Simulation summary

According to DFT-PBEsol, the (100) surface of AlBAs2 (space group P-4m2) (5.5 Å film) has a work function of 5.15 eV.
At the HISS level, cubic PdBaGe (space group P213, cubic) shows a density of states within about 0.4 eV of the Fermi level of 0.242 states/eV per atom.
According to SevenNet-0 (machine-learned potential), a neutral In-on-Ga antisite defect (InGa) (site 2 of 2) in orthorhombic Al2Ga3InN6 (space group C222, orthorhombic) (relative to the pure elements, supercell of 24 atoms) has a defect formation energy of 1.59 eV.
According to MVS, the (110) face of tetragonal ZnAuZr2 (space group P4/mmm, tetragonal) (4.4 Å thick) has a density of states within about 0.2 eV of the Fermi level of 1.637 states/eV per atom.
At the r2SCAN+rVV10 level, a substitutional Cu impurity at the In site (CuIn) in D022 InPd3 (substitution level 1/8) shows a density of states within about 0.4 eV of the Fermi level of 0.654 states/eV per atom.
According to DFT-PBEsol, the (100) face of orthorhombic Cu2TlCsCl4 (space group I222, orthorhombic) (7.4 Å thick) has an ionization potential of 5.56 eV.
At the DFT-HSE06 level, a substitutional Fe impurity at the Se site (FeSe) (site 1 of 2) in beta-SeO2 (6.25% Fe doping) shows a calculated widest gap near the Fermi level of 2.597 eV, a calculated gap between filled and empty levels of 2.597 eV, a net spin moment of the cell of 4 μB and a largest spin moment on one atom of 3.148 μB.
According to DFT-HSE06, the (110) face of orthorhombic NiNbTa (space group Fmmm, orthorhombic) (6.3 Å thick) has a work function of 4.17 eV.